DFT results

Within DFT-r2SCAN, trigonal O7Rb2Tl4 (P-31m) is found to have a nearest-neighbour bond length d(Tl–O) of 2.11 Å and a nearest-neighbour bond length d(Rb–O) of 3.09 Å.

Within DFT-r2SCAN, monoclinic AlIn2 (C2/c) is found to have a NN Al–Al separation of 2.78 Å and a nearest-neighbour bond length d(In–Al) of 3.02 Å.

TiPd2Zn2In (P-3m1) was studied in DFT-r2SCAN, where its nearest-neighbour bond length d(Pd–Zn) equals 2.56 Å, its nearest-neighbour bond length d(Ti–Zn) equals 2.80 Å and its nearest-neighbour bond length d(Ti–In) equals 2.84 Å.

tetragonal MgPd6W (P4/mmm) was studied in DFT-r2SCAN, where its NN Pd–Pd separation equals 2.71 Å, its nearest-neighbour bond length d(W–Pd) equals 2.71 Å and its nearest-neighbour bond length d(Mg–Pd) equals 2.76 Å.

Within DFT-r2SCAN, Mg3RhCu2 (P-3m1) is found to have a nearest-neighbour bond length d(Mg–Cu) of 2.64 Å and a nearest-neighbour bond length d(Mg–Rh) of 2.69 Å.

tetragonal Ga4GeMg5 (P4/mmm) was studied in DFT-r2SCAN, where its nearest-neighbour bond length d(Mg–Ge) equals 2.92 Å and its nearest-neighbour bond length d(Mg–Ga) equals 2.93 Å.

Within r2SCAN+rVV10, Be(NH3)2F2 (P21/c) is found to have a nearest-neighbour bond length d(N–H) of 1.02 Å and a nearest-neighbour bond length d(Be–F) of 1.53 Å.

NaLaP2Se6 (P-1) was studied in r2SCAN+rVV10, where its nearest-neighbour bond length d(P–Se) equals 2.17 Å, its nearest-neighbour bond length d(Na–Se) equals 2.96 Å and its nearest-neighbour bond length d(La–Se) equals 3.05 Å.